DFT results

NiSbAs (space group Pbca), (001) surface / RPBE (remark: on (001), nearest to Ni) / dissociative adsorption barrier of gas-phase H2 (RPBE): 1.21 eV / transition-state energy ETS for dissociative adsorption of H2 with the RPBE functional: 1.21 eV / RPBE energy of H2 fragments coadsorbed on neighboring sites: 1.20 eV
Si: silicon with 3 Au added and 1 Si removed, in charge state −1, structure 6f004b / our DFT code (PBEsol) / energy change from the start: 0.00 eV
junction formed by annealing 32 nm of Si containing 4×10²⁰ cm⁻³ P over a background doping of 4×10¹⁸ cm⁻³ In for 0.001 s at 1188 °C / VASP (LDA) / drive-in distance: 2.48 nm / sheet resistance (Rsh): 160 Ω/sq / dopant roll-off at the junction: 0.575 nm/decade / N_active at the surface: 32.7 10¹⁹ cm⁻³
LiTl3Cl6 (space group Fm-3m), (110) surface / HSE06, with the vacuum from r2SCAN+rVV10 / ionisation potential at the HSE06 level: 8.33 eV / depth of the HSE06 conduction band minimum below the vacuum level: 5.37 eV
sodium-doped SnS with a dopant concentration of 10^19.5 cm⁻³, grown at 700 °C and anion share 1 / VASP (PBEsol with hybrid band edges) (remark: in holes, at the solubility limit) / log10 of the doping limit in cm⁻³: 20.55
TlPb2O2Br (space group P4mm) / HSE06+D3 / net magnetization: 0.00 Bohr magnetons per atom
surface with H-Si-S-Si-Br dimer units / VASP (PBE, half hole) / Si 2p binding energy shift of the right atom: 1.25 eV
L21 Ru2VSi / DFT (PBE) / calculated energy band gap: 0.00 eV
K2SiF6:Mn4+ (P = 2 GPa) / our DFT code and PySCF (periodic CASCI) / ²E energy: 1.822 eV / Stokes shift (4T2): 0.418 eV / emission energy Eem: 1.822 eV
Ni2Ga2Si (space group #164) / DFT (r2SCAN) / formation enthalpy: -0.40 eV/atom
VAl2B4 (space group #166) / DFT (r2SCAN) / crystallographic density Dx: 3.75 g/cm^3 / decomposition energy (negative if stable): 92 meV atom⁻¹ / energy of cohesion: 5.50 eV/atom / density of states at the Fermi energy: 0.24 per eV per atom
AcCuS2 (space group #14) / hybrid DFT (HSE06) / calculated direct gap Eg^dir: 2.24 eV
YZrGe (space group #139) / r2SCAN+rVV10 / formation enthalpy: -0.81 eV/atom
TiGeO4 (space group Pnc2) / DFT (r2SCAN) / self-trapping energy EST of a hole: 0.45 eV / hole polaron level above the VBM: 1.46 eV
Y2GaI2 (space group #166) / optB86b-vdW / net magnetization: 0.00 Bohr magnetons per atom
LuHfH4 (space group P4/mmm), (112) surface / r2SCAN+rVV10 / E_vac − EF: 2.72 eV
Pd5PbP (space group #123) / DFT (r2SCAN) / cell volume per atom: 16.1 Å3/atom
Mo2MnB4 (space group #71) / DFT (r2SCAN) / cell volume per atom: 9.4 Å3/atom
PuNiAl (space group #189) / DFT (r2SCAN) / crystallographic density Dx: 10.27 g/cm^3 / decomposition energy (negative if stable): 17 meV atom⁻¹ / energy of cohesion: 4.30 eV/atom / density of states at the Fermi energy: 0.79 per eV per atom
TlS (space group #225) / DFT (PBE) / net magnetization: 0.00 Bohr magnetons per atom
3C-SiC:NV⁻ (Ge+Ge cap, strain (0, +0.6, 0)%, 0.9% C-13, 4.7% Si-29) / r2SCAN broken-symmetry total energies / triplet-to-singlet excitation energy: 0.15 eV
4H-SiC, doped with 10^18.4 cm⁻³ Al, grown at 1625 °C with anion share 0.9 / our DFT code (r2SCAN) (remark: in holes, at the solubility limit) / log10 of the doping limit in cm⁻³: 19.53
calcite-type BaCO3 / DFT (r2SCAN) / net magnetization: 0.00 Bohr magnetons per atom
ZnBeS2 (space group #33), Li dopant on a Be site / r2SCAN, against HSE06's band edges / depth of the defect's deepest level from the nearer band edge: 0.50 eV / dopant acceptor level above the VBM: 0.50 eV